Computed values

1. dissociation step *CCH₂CH₂CCCH₂CHC → *CH₂CCCH₂CHC + *CH₂C on the (211) facet of Ir: rev-vdW-DF2 (remark: this method missed its lab check) forward activation barrier from the adsorbed reactant 1.74 eV
2. SiH₃SiH₂SiH₂(a) → SiH₂SiH₂(a) + SiH₃(a) on the (110) face of CsCl-prototype RuSi terminated by both Ru and Si: rev-vdW-DF2 (remark: the saddle has no imaginary mode on a rigid slab; an earlier saddle may be higher; further bonds break past the saddle) silicon–silicon distance in the transition structure (bond being broken) 4.24 angstrom, Bader charge on the adsorbate in the transition state (net) 0.15 e, ZPE correction to the forward barrier -0.09 eV
3. cyclic C(CH₂CH₃)CH₂CH₂CHCHCH adsorbed on the Ru(101̄1) surface: detailed balance with unit sticking on optB88-vdW//rev-vdW-DF2 (remark: the same calculation in rev-vdW-DF2 missed its lab check on binding energies) log10 of the desorption rate constant in s⁻¹ at 200 °C -10.2, log10 of the desorption rate constant in s⁻¹ at 300 °C -5.2, log10 of the desorption rate constant in s⁻¹ at 400 °C -1.7
4. HZO in Pc, No. 7, vacancy–H defect pair (V_Hf–Hᵢ), polar o-phase, (001) planes stacked Hf/Zr/Hf/Zr, q = -1: r2SCAN meta-GGA net Bader charge of one oxygen atom located 2.9 Å from the centre of the defect -1.29 e, net Bader charge of one oxygen atom located 3.0 Å from the centre of the defect -1.26 e, net Bader charge of one zirconium atom located 3.0 Å from the centre of the defect 2.66 e, net Bader charge of one zirconium atom located 3.1 Å from the centre of the defect 2.66 e, net Bader charge of one zirconium atom located 3.2 Å from the centre of the defect 2.67 e, net Bader charge of one zirconium atom located 3.4 Å from the centre of the defect 2.66 e
5. capacitor stack at 0 V (film: wurtzite AlN (0001), both electrodes: N-terminated WN (0001)), 8 cation planes in the film, lattice mismatch taken up by straining the NiAs-type WN, sharp-interface monodomain model: r2SCAN+rVV10 (remark: not checked against measurements; an electrode reconstructed; sensitive to spin) electric field across the film thickness (negative when opposing the polarisation) 0.6 MV/cm
6. gas-phase silylation Ni(acac)2 + Si2H6 → Ni(SiH3)(acac) + SiH3OC(CH3)(CHC(CH3)(O)), acac: acetylacetonate: ωB97M-V//ωB97X-D3(BJ) Eckart tunneling coefficient of the highest-lying transition state at 100 °C 1, Eckart tunneling coefficient of the highest-lying transition state at 200 °C 1, Eckart tunneling coefficient of the highest-lying transition state at 300 °C 1, Eckart tunneling coefficient of the highest-lying transition state at 400 °C 1
7. InGaZnO4 in P2/m, interstitial H, Ga and Zn ordered in rows, charge +1, atom: Ga with 4 O at 1.85 to 1.88 Å, 3.6 Å from the defect: r2SCAN meta-GGA net Bader charge on Ga in the ground state 1.90 e, Bader charge difference Δq of Ga (defective minus pristine crystal) -0.03 e
8. β-Si₃N₄(0001) with 6.0 NH₂/nm² and 6.0 NH/nm², band of the scissor of NH2 bonded to Si (mixed with the antisymmetric deformation of CH3 bonded to N; one mode per cell) at the reacting site after the step N-H* + SiMe2(NMe2)2 → N-SiMe(NMe2)2* + CH4, simulation cell of 1.5 nm²: DFT (PBEsol) (remark: not checked against measurements; the product may have lower forms) out-of-plane IR intensity per cell 0.0 km/mol
9. aluminum antimonide in F4̄3m, No. 216: PBEsol (partly with r2SCAN force constants) + Boltzmann transport (3- and 4-phonon scattering) (remark: only informally compared with measurements) isotopically pure lattice thermal conductivity at 300 K 41.7 W/mK
10. rutile TiO2 in P42/mnm, interstitial Mn: HSE06 hybrid DFT (remark: a lower state may be missing; a further charge may be stable; this method missed its lab check) lowest stable charge state 0.00 e
11. an O vacancy near the interface of amorphous Al2O3 on amorphous SiO2, 2.1 Å into the amorphous Al2O3 from interface 1, total charge +1, reaction: H in the O vacancy → the vacancy + H on a nearby anion: r2SCAN meta-GGA (remark: one path at one site in one model; the products have a lower arrangement; not checked against measurements) energy of the transition state relative to the final state 0.34 eV, ΔE = E_final − E_initial 2.66 eV
12. gaseous CoF(OH)⁺, cation of: fluoro(hydroxo)cobalt: ωB97M-V//ωB97X-D3(BJ) ground-state 2S + 1 value 5
13. diamond cubic Si in Fd-3m, interstitial Mn, charge +1, spin 2, about C3v symmetry, nucleus: Si with 4 Si at 2.36 to 2.41 Å and 1 Mn at 2.73 Å, 2.73 Å from the atom with the most spin, mean of 3 alike: DD-PBE0 on HSE06 geometries (remark: the isotropic part lacks core polarization) isotropic ²⁹Si hyperfine parameter A_iso -3.11 MHz, axial component b of the ²⁹Si hyperfine tensor (A∥ = a + 2b) -1.81 MHz
14. gas-phase reaction Hf(CH3)2Cp2 + SiH(OSiH3)3 → HfH(CH3)Cp2 + Si(CH3)(OSiH3)3, second reactant: a molecular model of a hydride; surface modeled: silica: transition-state theory with Eckart tunneling on PBE0-D3(BJ)//ωB97X-D3(BJ) (remark: not checked against measurements) log₁₀[k∞(100 °C)/(cm³ molec⁻¹ s⁻¹)] -26.6, log₁₀[k∞(200 °C)/(cm³ molec⁻¹ s⁻¹)] -24.7, log₁₀[k∞(300 °C)/(cm³ molec⁻¹ s⁻¹)] -23.5, log₁₀[k∞(400 °C)/(cm³ molec⁻¹ s⁻¹)] -22.6
15. bare Mo(110) slab, reaction C4H4N* + H2 → pyrrole + H* at a full inhibitor layer of pyrrole (bound by pyrrole → C4H4N* + ½ H2; 4.6 per nm²), supercell area of 1.54 nm²: rev-vdW-DF2//r2SCAN+rVV10 (remark: r2SCAN+rVV10 missed its lab check on layers' densities and losses; a higher saddle may lie on the way) activation energy from the adsorbed state 0.72 eV, TS energy relative to separated reactants 0.64 eV, largest barrier from a minimum on the path itself 1.32 eV
16. dissociative (e,2e) reaction of gas-phase RhBr₄ leading to neutral RhBr₃ and the Br⁺ ion: B2GP-PLYP-D3(BJ)//ωB97X-D3(BJ) (remark: not checked against measurements; a ground state's spin is unsure) thermochemical threshold Eth(0 K) 13.46 eV